Calculated properties

Task: estimate the r²SCAN result for Ti replacing Ga at an edge-type threading dislocation with an a-type Burgers vector in gallium mononitride (GaN) (space group P6_3mc) (Burgers vector 1/3⟨11-20⟩, line along [0001], glide plane (1-100), core structure: 5/7 ring, one defect per 10.4 Å of line) (remark: this method missed its lab check in Si; the core shifts or is rebuilt, so it depends on the defects' spacing).
Answer: Eb to the dislocation (Eb > 0 attractive), EF − E_VBM = 1.14 eV 0.45 eV and Eb to the dislocation (Eb > 0 attractive), EF − E_VBM = 1.99 eV 1.52 eV

Q: What does RPBE on PBEsol geometries give for sulfur interstitial at a screw dislocation with Burgers vector b = 1/2⟨111⟩ in molybdenum (Mo) (space group Im-3m) (1/2⟨111⟩ dislocation, line along ⟨111⟩, one defect every 8.1 Å along the dislocation) (remark: the same calculation in r2SCAN missed its lab check in other metals)?
A: The binding energy to the dislocation (positive = attractive) is 3.42 eV.

Task: estimate the dielectric-dependent r2SCAN hybrid on r2SCAN geometries result for interstitial Ti at the 30° Shockley partial in Si (space group Fd-3m) (Burgers vector 1/6⟨112⟩, line along ⟨110⟩, glide plane (111), core structure: glide set, with its core atoms paired along the line, one defect per 15.4 Å of line) (remark: the same calculation in r2SCAN missed its lab check).
Answer: binding energy to the dislocation in charge state +1 (positive = attractive) 0.13 eV

Task: estimate the r²SCAN result for C_As at the Ga core of the 90° Shockley partial dislocation in gallium monoarsenide (GaAs) (space group F-43m) (Burgers vector 1/6⟨112⟩, line along ⟨110⟩, glide plane (111), core structure: glide set, with the double-period reconstruction, one defect per 16.0 Å of line) (remark: this method missed its lab check in Si; the core shifts or is rebuilt, so it depends on the defects' spacing; includes the potential of a charged line, which depends on the cell).
Answer: binding energy to the dislocation (positive = attractive) for a mid-gap Fermi level, charge state +1 at the core and -1 in the bulk 0.29 eV and binding energy to the dislocation in charge state -1 (positive = attractive) 0.00 eV

Q: What does RPBE on PBEsol geometries give for Cl interstitial at a basal ⟨a⟩ edge dislocation in elemental ruthenium (Ru) (space group P6_3/mmc) (1/3⟨11-20⟩(0001) slip system, line direction ξ = ⟨1-100⟩, 1 defect per 9.3 Å of line length) (remark: the same calculation in r2SCAN missed its lab check in other metals)?
A: The binding energy to the dislocation (positive = attractive) is 5.10 eV.

Task: estimate the GGA-PBEsol result for Co_Cu at the 60° 1/2⟨110⟩ dislocation in copper (Cu) (space group Fm-3m) (slip vector 1/2⟨110⟩ on (111), line sense along ⟨110⟩, one defect per 7.6 Å of dislocation length) (remark: the same calculation in r2SCAN missed its lab check; only the best place tried, as it's hardly bound or is repelled).
Answer: binding energy to the dislocation (positive = attractive) 0.02 eV

Task: estimate the GGA-PBEsol result for substitutional Co (W site) at the 1/2⟨111⟩ dislocation of screw character in wolfram (W) (space group Im-3m) (1/2⟨111⟩ dislocation, line along ⟨111⟩, one defect every 8.2 Å along the dislocation) (remark: the same calculation in r2SCAN missed its lab check).
Answer: binding energy to the dislocation (positive = attractive) 0.89 eV

Q: What does r2SCAN on RPBE geometries give for C interstitial at the 1/2⟨111⟩ edge dislocation in elemental iron (Fe) (space group Im-3m) (slip vector 1/2⟨111⟩ on (110), line sense along ⟨112⟩, one defect per 7.0 Å of dislocation length) (remark: this method missed its lab check; relaxed with another moment than this method's; functionals differ widely in iron)?
A: The binding energy to the dislocation (positive = attractive) is 0.60 eV.

Task: estimate the HSE06 on r2SCAN geometries result for O on C's site at the Si core of the basal 30° Shockley partial in SiC (space group P63mc) (4H polytype, Burgers vector 1/3⟨1-100⟩, line along ⟨11-20⟩, glide plane (0001), core structure: glide set, with its core atoms paired along the line, one defect per 12.3 Å of line) (remark: the same calculation in r2SCAN missed its lab check in Si).
Answer: binding energy to the dislocation (positive = attractive) for a mid-gap Fermi level, charge state +1 at the core and +2 in the bulk 0.48 eV, binding energy to the dislocation in charge state +2 (positive = attractive) 0.47 eV, binding energy to the dislocation in charge state +1 (positive = attractive) 1.03 eV and binding energy to the dislocation in charge state 0 (positive = attractive) 1.72 eV

Q: What does GGA-PBEsol give for Au_Ir at the 60° 1/2⟨110⟩ dislocation in iridium (Ir) (space group Fm-3m) (slip vector 1/2⟨110⟩ on (111), line sense along ⟨110⟩, one defect per 8.1 Å of dislocation length) (remark: the same calculation in r2SCAN missed its lab check in other metals)?
A: The binding energy to the dislocation (positive = attractive) is 0.76 eV.

Q: What does r2SCAN on PBEsol geometries give for substitutional Os (Rh site) at the 1/2⟨110⟩ dislocation of edge character in elemental rhodium (Rh) (space group Fm-3m) (slip vector 1/2⟨110⟩ on (111), line sense along ⟨112⟩, one defect per 9.3 Å of dislocation length) (remark: this method missed its lab check in other metals)?
A: The binding energy to the dislocation (positive = attractive) is 0.02 eV.

Task: estimate the HSE06 on r2SCAN geometries result for O on an interstitial site at the Shockley partial with a 90° angle between Burgers vector and dislocation line in germanium (Ge) (space group Fd-3m) (Burgers vector 1/6⟨112⟩, line along ⟨110⟩, glide plane (111), core structure: glide set, with the double-period reconstruction, one defect per 16.1 Å of line) (remark: the same calculation in r2SCAN missed its lab check in Si; an electronic state is unsure).
Answer: Eb to the dislocation (Eb > 0 attractive), EF − E_VBM = 0.04 eV 0.98 eV and Eb to the dislocation (Eb > 0 attractive), EF − E_VBM = 0.61 eV 0.98 eV

Task: estimate the r2SCAN on PBEsol geometries result for Fe on Al's site at the 1/2⟨110⟩ edge dislocation in Al (space group Fm-3m) (Burgers vector 1/2⟨110⟩, line along ⟨112⟩, glide plane (111), one defect per 9.8 Å of line) (remark: this method missed its lab check; relaxed with another moment than this method's).
Answer: binding energy to the dislocation (positive = attractive) 0.19 eV

Q: What does r²SCAN give for interstitial hydrogen at an undissociated basal-plane screw dislocation in aluminium nitride (AlN) (space group P6_3mc) (Burgers vector 1/3⟨11-20⟩, line along ⟨11-20⟩, core structure: shuffle set, in the middle of a six-membered ring, one defect per 12.4 Å of line) (remark: this method missed its lab check in Si)?
A: The binding energy to the dislocation in charge state +1 (positive = attractive) is 1.20 eV, the binding energy to the dislocation in charge state 0 (positive = attractive) is 1.44 eV and the binding energy to the dislocation in charge state -1 (positive = attractive) is 0.30 eV.

Task: estimate the r2SCAN on RPBE geometries result for F in an interstitial site at an edge ⟨a⟩ dislocation on the prismatic plane of cobalt metal (Co) (space group P6_3/mmc) (dislocation with 1/3⟨11-20⟩ Burgers vector on the (1-100) slip plane, line sense along [0001], supercell length 8.2 Å per defect along the line) (remark: this method missed its lab check in other metals; this method wrongly puts fcc cobalt below hcp).
Answer: binding energy to the dislocation (positive = attractive) 2.16 eV

Q: What does r2SCAN on PBEsol geometries give for interstitial C at the 1/2⟨111⟩ screw dislocation in Ta (space group Im-3m) (Burgers vector 1/2⟨111⟩, line along ⟨111⟩, one defect per 8.5 Å of line) (remark: this method missed its lab check)?
A: The binding energy to the dislocation (positive = attractive) is 0.41 eV.